First-principles data

1. single Cl atom adsorbed on a suspended 2H-MoS2 monolayer: r²SCAN+rVV10 (remark: such values missed their lab check) transition level above valence band (+1/0) 0.28 eV, transition level below conduction band (+1/0) 1.49 eV, transition level relative to the vacuum level (+1/0) -5.88 eV, transition level above valence band (0/-1) 1.18 eV, transition level below conduction band (0/-1) 0.59 eV, transition level relative to the vacuum level (0/-1) -4.98 eV
2. Ca–Hf pair (neutral atoms, isolated), lowest potential curve found, separated-atom asymptote set to zero: scalar-relativistic ωB97M-V (remark: not checked against measurements) interaction energy (0.3 Å apart) 8239.8 eV, interaction energy (0.35 Å apart) 5491.2 eV, interaction energy (0.4 Å apart) 3769.6 eV, interaction energy (0.45 Å apart) 2630.6 eV, interaction energy (0.5 Å apart) 1877.3 eV, interaction energy (0.6 Å apart) 1028.4 eV
3. Ti replacing Zn at the 180° (21-30) DW in wurtzite-phase ZnO, IDB* with kinks 2.5 u.c. apart, migration step = shift of the existing kinks, q = +2, A_wall = 89 Å² per defect: LDA on r²SCAN+rVV10 geometries (remark: not checked against measurements; uncorrected for its images' field, which can attract the wall) binding energy to the wall (positive if they attract) 0.146 eV, size of its energy difference between the two domains 0.000 eV
4. gaseous TaO2Br⁻, doublet, anion of: bromodioxotantalum: ωB97X-D3(BJ) Hirshfeld charge on the Ta atom 0.38 e, Hirshfeld charge on each O atom -0.53 e, Hirshfeld charge on the Br atom -0.33 e, Hirshfeld spin population on the Ta atom 0.97, Hirshfeld spin population on each O atom 0.00, Hirshfeld spin population on the Br atom 0.03
5. gaseous MeCpH, name: 1-methylcyclopentadiene: ωB97X-D3(BJ) zero-point energy 3.308 eV
6. elementary step SiCl3CH2CHCH2* → SiCl2CH2CHCH2* + Cl* at the Co/Si-terminated (100) surface of CoSi: rev-vdW-DF2 (remark: not checked against measurements; an adsorbed state has a lower form, perhaps behind a barrier) reaction energy (each species adsorbed separately) -1.09 eV
7. amorphous SiCN:H dielectric whose H atomic fraction is 39% (represented by Si36N22C28H54), reaction Si-H + HF → Si-F + H2 of one molecule with one Si-H bond, attack at Si bearing 1 H and 3 N, leaving H attached to 1 Si, one 1.47 Å bond chosen as representative: PBE0-D3(BJ) on r²SCAN+rVV10 geometries (remark: the same calculation in r2SCAN+rVV10 missed its lab check on reaction energies; the glass is a bond-switching model) reaction energy (from the free gas and the empty glass, with the by-product removed to the gas, negative if favourable) -1.30 eV
8. transfer of the acetylacetonate ligand from adsorbed Al(acac)Cl to the Al/Co-terminated CoAl(110) surface to give adsorbed AlCl, acac: acetylacetonate: harmonic transition-state theory on r²SCAN+rVV10//rev-vdW-DF2 (remark: the same calculation in rev-vdW-DF2 missed its lab check on barriers; the program warned about an electronic state; DFT didn't follow the whole path; the slab's lower magnetic state isn't used) log10 of the forward rate constant in s⁻¹ (200 °C) 5.9, log10 of the forward rate constant in s⁻¹ (300 °C) 7.3, log10 of the forward rate constant in s⁻¹ (400 °C) 8.2
9. methylated amorphous SiO2 with 2.8 × 10¹⁴ Si-CH3/cm² and 1.4 × 10¹⁴ OH/cm² (SiOCH model), HfI4 adsorbed, 1.45 nm² periodic slab model: optB88-vdW//r²SCAN+rVV10 (remark: not checked against measurements; one patch of a glass that a learned potential made; the slab may have a lower form) molecular adsorption energy (negative if bound) -1.01 eV
10. SiHMe3 adsorbed on Si(111), with one H on each top Si atom, not dissociated, surface concentration 0.87E14 cm-2: ωB97M-V//r²SCAN+rVV10 (remark: not checked against measurements) adsorption energy (negative if bound) -0.32 eV
11. fluorinated m-ZrO2(-111) with 18.0 F/nm², reaction Zr(NMe2)3* + F* → Zr vacancy + ZrF(NMe2)3(g) at a top Zr atom (originally bonded to already come out onto the surface, 6.4 Å from its site, and has 6 F), for a reconstructed variant of the surface, lateral cell area 1.33 nm²: HSE06-D3(BJ)//r²SCAN+rVV10 (remark: not checked against measurements; includes a rearrangement of the surface; the surface has many rebuilt forms, and lower ones may exist; the surface is metastable, as it has a lower form) desorption energy of the etch product 2.91 eV
12. NbP [I41md], free-standing 0.44 nm thick (112) film, 4 atomic layers, unlike faces with the top one Nb-terminated: RPBE on rescaled r²SCAN geometries (remark: not checked against measurements) excess energy over the bulk crystal (0 K) 0.760 eV/atom, excess energy per nominal surface area (0 K) 1.64 J/m²
13. extra O atom at an interstitial site near the amorphous Al2O3/amorphous InGaZn4O7 interface, depth of 5.4 Å in amorphous Al2O3 from interface 2, 1 O neighbor(s) in charge state +2, 4 Al neighbor(s) in charge state -2: HISS (remark: one site in one model; the defect moves or rebonds away from this site; its depth differs with its charge; the same calculation in HSE06 missed its lab check) effective correlation energy U (charge 0) 2.30 eV
14. Si–Rb pair (neutral atoms, isolated), lowest potential curve found, separated-atom asymptote set to zero: scalar-relativistic LDA (remark: not checked against measurements) interaction energy (0.5 Å apart) 1064.1 eV, interaction energy (0.6 Å apart) 600.3 eV, interaction energy (0.7 Å apart) 361.4 eV, interaction energy (0.8 Å apart) 234.0 eV, interaction energy (0.9 Å apart) 159.1 eV, interaction energy (1 Å apart) 109.8 eV
15. MgO, F_{i} defect, charge state -1, free-carrier scattering neglected, defect concentration 1 × 10²⁰ cm⁻³, T = 300 K, RTA: r²SCAN + T-matrix and Boltzmann transport (remark: this method missed its lab check on dopants that give free carriers; the defect's scattering is probably a little low; may not be converged in the phonon mesh) phonon frequency (below which 50% of the heat is carried) 6.8 THz, phonon mean free path (below which 50% of the heat is carried) 24 nm
16. Li4Ba3Bi4 [Immm, #71], r2SCAN-relaxed structure, a < b < c: r²SCAN with spin–orbit coupling (remark: without dispersion, so weakly bound layers or chains may lie too far apart) ballistic conductance per area (across the (001) plane) 0.0339 ×10¹⁵ S/m², ballistic conductance per area (across the (100) plane) 0.0824 ×10¹⁵ S/m², ballistic conductance per area (across the (010) plane) 0.0984 ×10¹⁵ S/m², ballistic conductance per area (across the (110) plane) 0.0923 ×10¹⁵ S/m², ballistic conductance per area (across the (101) plane) 0.0799 ×10¹⁵ S/m², ballistic conductance per area (across the (011) plane) 0.0947 ×10¹⁵ S/m²